Simulation summary

Formula  Symmetry  Method  Result
Ni3GeS  Pmc2_1, no. 26  r²SCAN  interband ε2 (3 eV) 10; interband ε2 (5 eV) 6.5
HfTaFe  I4mm, no. 107  r²SCAN  interband ε2 (0.5 eV) 43; interband ε2 (0.75 eV) 34; interband ε2 (1 eV) 30; interband ε2 (1.25 eV) 28; interband ε2 (1.5 eV) 28; interband ε2 (2 eV) 28
Zr5NiSn3  P6_3/mcm, no. 193  r²SCAN  interband ε2 (0.5 eV) 60; interband ε2 (0.75 eV) 33; interband ε2 (1 eV) 28; interband ε2 (1.25 eV) 19; interband ε2 (1.5 eV) 18; interband ε2 (2 eV) 17
Zr3Bi2Sb  Cmcm, no. 63  r2SCAN+rVV10  interband ε2 (0.5 eV) 31; interband ε2 (0.75 eV) 28; interband ε2 (1 eV) 28; interband ε2 (1.25 eV) 25; interband ε2 (1.5 eV) 26; interband ε2 (2 eV) 21
cubic TaN  -  r²SCAN  interband ε2 (3 eV) 1.8; interband ε2 (5 eV) 3.4
Pd3AuAl4  R3, no. 146  r²SCAN  interband ε2 (3 eV) 18; interband ε2 (5 eV) 6.4
ordered Ta0.25Nb0.75Zn2  P3m1, no. 156  r²SCAN  interband ε2 (0.5 eV) 72; interband ε2 (0.75 eV) 45; interband ε2 (1 eV) 43; interband ε2 (1.25 eV) 43; interband ε2 (1.5 eV) 36; interband ε2 (2 eV) 19
La2Pt4Sn3Sb  P-4m2  r²SCAN  interband ε2 (0.5 eV) 68; interband ε2 (0.75 eV) 33; interband ε2 (1 eV) 24; interband ε2 (1.25 eV) 17; interband ε2 (1.5 eV) 19; interband ε2 (2 eV) 16
TaWB3  Cmcm, no. 63  r²SCAN  interband ε2 (0.5 eV) 69; interband ε2 (0.75 eV) 63; interband ε2 (1 eV) 61; interband ε2 (1.25 eV) 56; interband ε2 (1.5 eV) 46; interband ε2 (2 eV) 29
ordered Ba0.5Sr0.5Mg  P4/mmm, no. 123  r²SCAN  interband ε2 (0.5 eV) 64; interband ε2 (0.75 eV) 39; interband ε2 (1 eV) 19; interband ε2 (1.25 eV) 11; interband ε2 (1.5 eV) 9.6; interband ε2 (2 eV) 11
Sr2FeHfO6  Fm-3m  r2SCAN+U  interband ε2 (0.5 eV) 18; interband ε2 (0.75 eV) 11; interband ε2 (1 eV) 0.81; interband ε2 (1.25 eV) 0.51; interband ε2 (1.5 eV) 0.89; interband ε2 (2 eV) 1.0
SrAu2Ge2  I4/mmm, no. 139  r²SCAN  interband ε2 (3 eV) 16; interband ε2 (5 eV) 6.1
CaMgAuGa  Cmc2_1, no. 36  r²SCAN  interband ε2 (0.5 eV) 38; interband ε2 (0.75 eV) 41; interband ε2 (1 eV) 36; interband ε2 (1.25 eV) 28; interband ε2 (1.5 eV) 17; interband ε2 (2 eV) 16
MgCu2-type YbFe2  -  r²SCAN  interband ε2 (3 eV) 12; interband ε2 (5 eV) 5.5
BaIn5  P6/mmm, no. 191  r²SCAN  interband ε2 (3 eV) 8.5; interband ε2 (5 eV) 4.0
SmCoAsO  P4/nmm, no. 129  r²SCAN  interband ε2 (3 eV) 3.9; interband ε2 (5 eV) 8.2
Co2Se3  R-3c, no. 167  r²SCAN  interband ε2 (3 eV) 19; interband ε2 (5 eV) 5.4
BaLa3Ru  Pmmm, no. 47  r²SCAN  interband ε2 (3 eV) 12; interband ε2 (5 eV) 3.6
Sr2Ag4Sn3Bi  P-4m2, no. 115  r²SCAN  interband ε2 (3 eV) 12; interband ε2 (5 eV) 5.4
MgTiRhPd  F-43m, no. 216  r²SCAN  interband ε2 (0.5 eV) 76; interband ε2 (0.75 eV) 42; interband ε2 (1 eV) 19; interband ε2 (1.25 eV) 20; interband ε2 (1.5 eV) 18; interband ε2 (2 eV) 16
Rh2TaIn  P4/mmm, no. 123  r²SCAN  interband ε2 (0.5 eV) 35; interband ε2 (0.75 eV) 32; interband ε2 (1 eV) 27; interband ε2 (1.25 eV) 28; interband ε2 (1.5 eV) 30; interband ε2 (2 eV) 20
YAu2Zn4  P4_2/mnm, no. 136  r²SCAN  interband ε2 (3 eV) 13; interband ε2 (5 eV) 4.8
Pd8P  I4/mmm, no. 139  r²SCAN  interband ε2 (0.5 eV) 125; interband ε2 (0.75 eV) 82; interband ε2 (1 eV) 62; interband ε2 (1.25 eV) 44; interband ε2 (1.5 eV) 31; interband ε2 (2 eV) 20
Y2MnAl3  P6_3/mmc, no. 194  r²SCAN  interband ε2 (0.5 eV) 53; interband ε2 (0.75 eV) 41; interband ε2 (1 eV) 34; interband ε2 (1.25 eV) 25; interband ε2 (1.5 eV) 24; interband ε2 (2 eV) 21
MgHf3Mn2  P4/mmm, no. 123  r²SCAN  interband ε2 (0.5 eV) 50; interband ε2 (0.75 eV) 46; interband ε2 (1 eV) 29; interband ε2 (1.25 eV) 28; interband ε2 (1.5 eV) 23; interband ε2 (2 eV) 29
Ba2BiMnO6  Fm-3m, no. 225  r2SCAN+U  interband ε2 (0.5 eV) 6.0; interband ε2 (0.75 eV) 20; interband ε2 (1 eV) 7.9; interband ε2 (1.25 eV) 4.9; interband ε2 (1.5 eV) 4.2; interband ε2 (2 eV) 6.8
Sr4Mg3Pd2  C2/m, no. 12  r²SCAN  interband ε2 (0.5 eV) 71; interband ε2 (0.75 eV) 47; interband ε2 (1 eV) 27; interband ε2 (1.25 eV) 22; interband ε2 (1.5 eV) 13; interband ε2 (2 eV) 7.6
YBiS  P4/nmm  r2SCAN+rVV10  interband ε2 (3 eV) 3.2; interband ε2 (5 eV) 7.1
Al12Si  Im-3  r²SCAN  interband ε2 (3 eV) 6.3; interband ε2 (5 eV) 1.4
Zr3IrPt2Al3  P-62m, no. 189  r²SCAN  interband ε2 (0.5 eV) 57; interband ε2 (0.75 eV) 45; interband ε2 (1 eV) 42; interband ε2 (1.25 eV) 31; interband ε2 (1.5 eV) 22; interband ε2 (2 eV) 19
Ba4AuZn  P4/mmm, no. 123  r2SCAN+rVV10  interband ε2 (3 eV) 4.8; interband ε2 (5 eV) 3.3
Pd8SnGe2  C2/m, no. 12  r²SCAN  interband ε2 (3 eV) 9.8; interband ε2 (5 eV) 6.5